Computed values

Mn2CrSe6 [C2/m]; r2SCAN+rVV10; formation energy: -0.68 eV atom⁻¹
Li3Ga(BO3)2 [P-1, #2], mobile electrons; HSE06 + SOC; Seebeck coefficient S at T = 600 K and doping concentration 1e+18 cm⁻³: -524 μV/K; Seebeck coefficient S at T = 600 K and doping concentration 1e+19 cm⁻³: -328 μV/K; Seebeck coefficient S at T = 600 K and doping concentration 1e+20 cm⁻³: -148 μV/K; Seebeck coefficient S at T = 600 K and doping concentration 1e+21 cm⁻³: -37 μV/K
SrY2S4 [Pnma, #62], T = 300 K; r2SCAN meta-GGA; 50% thermal conductivity accumulation frequency: 51 cm-1; 90% thermal conductivity accumulation frequency: 134 cm-1
Ba3P4O13 [P-1], holes; HSE06 + SOC (remark: The holes are so heavy that they may hop rather than move in bands, which the calculation assumes); Seebeck coefficient S at T = 900 K and doping concentration 1e+18 cm⁻³: 811 μV/K; Seebeck coefficient S at T = 900 K and doping concentration 1e+19 cm⁻³: 613 μV/K; Seebeck coefficient S at T = 900 K and doping concentration 1e+20 cm⁻³: 414 μV/K; Seebeck coefficient S at T = 900 K and doping concentration 1e+21 cm⁻³: 218 μV/K